Computed values

compound, symmetry, system, theory, remark, separation of the neighboring titanium atoms pulled apart most when sheared to 0% strain [Å], separation of the neighboring titanium atoms pulled apart most when sheared to 1.4% strain [Å], separation of the neighboring titanium atoms pulled apart most when sheared to 3.5% strain [Å], separation of the neighboring titanium atoms pulled apart most when sheared to 7% strain [Å], separation of the neighboring titanium atoms pulled apart most when sheared to 8.8% strain [Å], separation of the neighboring titanium atoms pulled apart most when sheared to 10.5% strain [Å]
Ti, P63/mmc, "in shear on (10-10) along [-12-10], other stresses relaxed", DFT-r2SCAN, "in r2SCAN the structure is unstable, or nearly so, even before it's strained", 2.936, 2.954, 2.984, 3.041, 3.074, 3.116